Simulation summary

Calculations on aluminum tantalate (AlTaO4) (No. 12) ((001) in-plane biaxial strain of -2.4%) with DFT-PBEsol yield a calculated band gap of 4.07 eV. With PBE+D3(BJ), we obtain for ordered Ga0.5Al0.5As0.5Sb0.5 (No. 156) ((0001)-plane biaxial strain: +2%, cell clamped out of plane) (remark: doubtful: the gap is so narrow that the bands may be crossed or inverted) a calculated band gap of 0.13 eV. With HSE06@PBE, we obtain for CuAu-ordered Ga0.5Al0.5As (+1% axial strain in the [001] direction) a calculated band gap of 1.83 eV. With revPBE, we obtain for Ge2As2Te5 (No. 164) (remark: doubtful: the k-points may have missed a band edge, or a crossing of bands) a calculated band gap of 0.31 eV. With WC+SOC, we obtain for antifluorite lithium telluride ([001] axis strained by +2.25%, remaining dimensions unchanged) a calculated band gap of 2.03 eV. Calculations on Li2SiO3 (Cmc21) (-3.6% biaxial strain in the (001) plane) with rSCAN yield a calculated band gap of 6.24 eV. With DFT-PBE, we obtain for Ag6AsPO8 (No. 195) (under 12 GPa) a calculated band gap of 0.00 eV. With DFT-r2SCAN, we obtain for TaNbP2 (Imm2) a calculated band gap of 0.00 eV.